We ran HISS+SOC on Ba1 Co2 In8 Rh4 Sr1 (space group #10) and found that its calculated bandgap energy is 0.00 eV.
When Co1 Fe3 Mn1 Ni1 (space group #99) is calculated with PBEsol+DMFT, the calculated bandgap energy is 0.00 eV.
We ran v2-sregTM on Al2 B2 Ga1 N5 (space group #119) and found that its calculated bandgap energy is 3.15 eV.
We ran r2SCANh on fluorite-type SiO$_{2}$ (space group #225) and found that its calculated bandgap energy is 3.49 eV. Experimentally, SiO2 (phase not stated) has a band gap of 9.0 eV (indirect).
When Mg1 Ni8 (space group #139) (in the unit cell of Ni$_{8}$Al) is calculated with HSE06 hybrid DFT, the calculated bandgap energy is 0.00 eV.
When Be1 Cd4 Mg1 S6 (space group #8) is calculated with HSE06 hybrid DFT, the calculated bandgap energy is 2.93 eV.
When Br1 C1 N1 (space group #59) is calculated with r2SCAN+D3(BJ)-ATM, the calculated bandgap energy is 5.41 eV.
We ran HSE06 hybrid DFT on Ga2Al2NP3 (space group P3m1) (+3% uniaxial strain along [0001]) and found that its calculated bandgap energy is 0.63 eV.
When C4Cl3CoO4Ge (space group R3) is calculated with LDA+U, the calculated bandgap energy is 3.20 eV.
We ran PBE0 on Rb2GeBr3Cl2I (space group P1) and found that its calculated bandgap energy is 1.71 eV.
When Au2 Cu1 Ni3 Sn2 (space group #6) is calculated with HSE06 hybrid DFT, the calculated bandgap energy is 0.00 eV.
We ran HSE06 hybrid DFT on Mg3 Se4 Sn1 (space group #121) and found that its calculated bandgap energy is 1.66 eV.
We ran r2SCAN meta-GGA on As1 Bi1 La6 P4 (space group #12) and found that its calculated bandgap energy is 0.00 eV.
We ran MS2 on half-Heusler TiPtGe (shear strain of +3.6% between the [001] and [110] directions) and found that its calculated bandgap energy is 0.99 eV.
We ran r2SCAN meta-GGA on Pd2 Yb1 (space group #227) (remark: 4f levels left out) and found that its calculated bandgap energy is 0.00 eV.
We ran HSE06+D3(BJ) on C12H8AgN5O3 (space group C2) and found that its calculated bandgap energy is 3.16 eV.